Calculated properties

* orthorhombic Sr$_2$Ni$_4$Mg$_5$Zn [Cmmm]: BLYP (remark: doubtful: the cell and its end members may not have kept one structure) energy of mixing from SrNi2Zn3 and SrNi2Mg3 in the P6/mmm structure -2.380 meV/atom
* tetragonal cadmium silicon phosphide [I$\bar{4}$2d], Mn$_{Cd}$, 1 in every 10 substituted: DFT-LDA (remark: doubtful: it includes the strain energy of another functional's geometry) substitution energy 0.55 eV
* MgTiPd14 [P4/mmm], neutral Pd vacancy (site 1 of 5), 32-atom cell, from the pure elements: GGA-PBEsol formation energy 1.52 eV
* Cu3PSe4 [Pmn21], Ni substituting for P, 1 in 4: r²SCAN+rVV10 calculated gap between filled and empty levels 0.000 eV
* χ-WCo$_3$, Hf$_{W}$, 1 in every 6 substituted: r²SCAN (remark: doubtful) net spin moment of the cell 8.121 μB, largest spin moment on one atom 0.669 μB
* monoclinic Pd$_2$Au$_6$Al [C2/m]: HISS calculated band gap 0.00 eV
* HfVF6 [Fm-3m], Cl substituting for F, 4.17% Cl: r²SCAN net spin moment of the cell 12 μB, largest spin moment on one atom 2.407 μB
* MnAlSi [P4/nmm], (100) surface, 9.5 Å film: GGA-PBEsol magnetic moment 0.65 μB/atom
* (010)-oriented orthorhombic IrAg$_2$Zn$_8$ surface [Immm], 10.1 Å thin film: HSE (remark: doubtful: it includes the strain energy of another functional's geometry) surface energy 1.02 J/m2
* cubic Fe$_8$Co$_4$Si$_3$Ge [P$\bar{4}$3m]: GGA-PBEsol volume 10.7 Å³/atom
* monoclinic BiGaO$_3$ [P2$_1$/c]: HISS+SOC calculated band gap 4.49 eV
* TaAu5 [C2/m], (100) surface, 11.9 Å film: DFT-LDA density of states within about 0.2 eV of the Fermi level 0.417 states/eV per atom